r2SCAN+rVV10 run on h-BN, Ru_i (remark: the spin is unsure; a lower state may be missing) finished: on-site magnetic moment of Ru in the 0 charge state, integrated over the PAW sphere = 1.72 Bohr magnetons, on-site magnetic moment of Ru in the -1 charge state, integrated over the PAW sphere = 0.87 Bohr magnetons
r2SCAN+rVV10 run on monoclinic As2Se3 (P2_1/c), Ru_i (remark: the spin is unsure; a lower state may be missing) finished: on-site magnetic moment of Ru in the -1 charge state, integrated over the PAW sphere = 0.48 Bohr magnetons
r2SCAN meta-GGA run on 4H-SiC (P63mc), Ru on Si's site, on the 2b site with 4 C neighbours at a mean 1.89 Å (remark: the spin is unsure) finished: on-site magnetic moment of Ru in the -1 charge state, integrated over the PAW sphere = 0.43 Bohr magnetons
r2SCAN meta-GGA run on cubic Y2O3, Ru_Y, Wyckoff 8a site, 6-fold coordinated by O, mean neighbour distance 2.28 Å (remark: the spin is unsure) finished: on-site magnetic moment of Ru in the 0 charge state, integrated over the PAW sphere = 0.88 Bohr magnetons, on-site magnetic moment of Ru in the -3 charge state, integrated over the PAW sphere = 1.94 Bohr magnetons, on-site magnetic moment of Ru in the -4 charge state, integrated over the PAW sphere = 1.10 Bohr magnetons